Within PBE0-D3(BJ), the gas-phase reaction MgCpEt → MgCp + Et is found to have a Mg-C bond length to the leaving ligand in the reactant of 2.092 Å, a total Wiberg-Mayer bond order to the leaving ligand of 0.60, a relaxed stretching force constant of the bond being broken of 154 N/m, a q_Bader(leaving ligand) in the reactant of -0.75 e and an electronic dissociation energy to unrelaxed fragments of 275 kJ/mol.